DFT results

| crystal | symmetry | system | theory | remark | result |
|---|---|---|---|---|---|
| transition state for gas-phase ligand exchange between MoO2Cl2 and Ga(CH3)3 to give MoO2(CH3)Cl and Ga(CH3)2Cl | - | singlet reaction channel | ωB97X-D3(BJ) | - | r_Mo–Cl (breaking bond) 2.26 Å; order of the breaking molybdenum-chlorine bond from Mayer analysis 1.04; r_Ga–C (breaking bond) 2.03 Å; order of the breaking gallium-carbon bond from Mayer analysis 0.80; interatomic distance R(Mo-C) of the incipient bond 2.91 Å; BO_Mayer(Mo–C) of the forming bond 0.28 |
| cubic ordered AlSb0.75As0.25 | P-43m | F_Sb center, ordered alloy, chemical potentials referenced to the elemental phases | rev-vdW-DF2 with HSE06 band edges | not checked against measurements | defect formation energy with E_F halfway between the VBM and CBM -2.45 eV; most stable charge state with the Fermi level at midgap 0.00 e |
| InGaZnO4 (amorphous, low density, 4.75 g/cm³) | - | O atom (bonded to 2 In and 1 Ga; 3.88 Å from the defect) at an O vacancy with one H 4.3 Å away (charge +1; as H on metal; the missing O was bonded to 2 In and 1 Ga; the metals nearest to the vacant site are Ga at 1.9 Å, In at 2.4 Å, In at 2.9 Å, Zn at 3.3 Å and Zn at 4.0 Å) | HSE06 on r2SCAN geometries | such values missed their lab check; a learned potential made the glass | ¹⁷O QCC (C_Q) 3.28 MHz |
| clean GaAs(111)B-2×2 | - | neutral O atom on As's site, 1.66 nm² cell | r2SCAN+rVV10 | this method missed its lab check; includes a rearrangement of the surface | energy change on moving the solute from the fifth atomic layer to a threefold top-layer site (negative if favourable) -0.79 eV; total-energy difference E_3 − E_5 for segregation from the fifth to the third atomic layer -0.42 eV |
| ZnCl2 adsorbed on Ru(0001) already carrying 15.7 Zn adatoms per square nanometre | - | supercell area of 1.02 nm² | rev-vdW-DF2 | this method missed its lab check on clean surfaces | surface binding energy of the adsorbate, E_b (negative if bound) -0.92 eV |
| the gas-phase dissociative ionization e⁻ + BMe3(OMe2) → BMe3⁺ + Me2O + 2 e⁻ | - | - | B2GP-PLYP-D3(BJ)//ωB97X-D3(BJ) | not checked against measurements | thermodynamic threshold (T = 0 K) 9.96 eV |
| 3C-silicon carbide | - | Ag_Si center, 3C polytype, charge 0, spin 3/2, about Td symmetry, nucleus: Si with 4 C at 1.85 to 1.89 Å, 3.12 Å from the atom with the most spin, mean of 12 alike | HSE | the isotropic part lacks core polarization | isotropic part of the ²⁹Si hyperfine tensor 6.02 MHz; anisotropic ²⁹Si hyperfine constant b (A∥ = a + 2b) -0.22 MHz |
| Ti3SiC2 | P63/mmc | Mn migration by the interstitial mechanism | optB86b-vdW on r2SCAN geometries | - | m_Mn, lowest-energy state 0 Bohr magnetons |
| wurtzite zinc oxide | - | S_O-Li_Zn complex, charge 0, spin 1/2, about Cs symmetry, nucleus: Zn with 3 O at 1.94 to 1.95 Å and 1 S at 2.28 Å, 2.28 Å from the atom with the most spin, mean of 2 alike | HSE | this charge is never the stable one | ⁶⁷Zn quadrupolar coupling constant C_Q 17.6 MHz; electric field gradient asymmetry parameter 0.46; net spin within the atom's Voronoi cell 0.013 electrons; s-projected spin magnetization within the atom's PAW sphere -0.003 electrons; p-orbital spin population in the atom's PAW sphere -0.001 electrons; integrated d spin density inside the atomic PAW sphere 0.013 electrons |
| amorphous indium zinc oxide with an atomic In:Zn ratio of 1:1 | - | O atom (neighbours Zn at 2.05 Å (which has 4 O), In at 2.12 Å (6 O), In at 2.15 Å (5 O), In at 2.31 Å (7 O)), sample 7, generated by quenching, no defect introduced, smeared by 1 eV, energy axis anchored to the peak position measured for ZnO | r2SCAN with half a core hole | not checked against measurements; a learned potential made the glass | O K-edge XANES peak height (absolute cross section, peak 1 of 4) 0.98 Mb; O K-edge absorption cross section at the 2nd of 4 peaks 0.86 Mb; σ_peak (O K-edge XAS, peak 3 of 4) 0.86 Mb; O K-edge XAS intensity at the top of peak 4 of 4 (as a cross section) 0.42 Mb |
| C | Fd-3m | Se on C's site, charge +1, spin 1/2, about Cs symmetry, nucleus: C with 4 C at 1.54 to 1.57 Å, 2.95 Å from the atom with the most spin, mean of 2 alike | HSE | - | isotropic ¹³C hyperfine coupling constant 37.9 MHz; ¹³C anisotropic hyperfine parameter b (A∥ = a + 2b) 0.94 MHz; net spin within the atom's Voronoi cell 0.012 electrons; s-projected spin magnetization within the atom's PAW sphere 0.005 electrons; p-orbital spin population in the atom's PAW sphere 0.004 electrons |
| the gas-phase dissociation CoCp(CO)(thf)⁺ → CoCp(thf)⁺ + CO | - | thf: tetrahydrofuran | ωB97M-V//ωB97X-D3(BJ) | not checked against measurements | dissociation energy at 0 K 0.91 eV |